Calculated properties

* Cs₂KSb (P6₃/mmc), temperature: 300, bands: hse06, carriers: holes, doping: 19: perturbation theory (r²SCAN) optical dielectric constant (AMSET input) 6.1
* BaSiC (F4̄3m): HSE06 calculated Eg 0.00 eV